Computed values

Calculations on a Hf atom (in C4H13HfN2O; bonded to O and 2 N, and to 3 O of the surface) of the adsorbed product of the step O-Hf(NMe2)3* + H2O → O-Hf(NMe2)2(OH)* + HNMe2 (earlier: Hf(NMe2)4 binds at O-H and loses NMe2 as HNMe2) on hydroxyl-covered hexagonal La₂O₃(0001) bearing 10.0 OH groups per square nanometer (adsorption density 0.83 nm⁻²) with r²SCAN+rVV10 (remark: one of several forms of this termination; the surface is metastable, as it has a lower form; the product may have lower forms) yield a Hf–O bond length of 2.08 Å, a Hf-N bond length (min) of 2.08 Å, a maximum Hf–N bond length of 2.17 Å, a d_min(Hf_ads–O_surf) of 1.99 Å, a d_max(Hf–O_surf) of 2.35 Å and a height above the topmost non-hydrogen atom of the adsorbate-free surface of 1.2 Å.